First-principles data

Compound	Symmetry	Method	Remark	Lowest optical phonon at the zone centre (negative if imaginary) [cm⁻¹]
Ni2TeO	P4/mmm	CHGNet 0.3.0 (machine-learned potential)	not the ground state	-320.2
Ba2TaRuO6	P4/mmm	MACE-MPA-0 (machine-learned potential)	-	87.08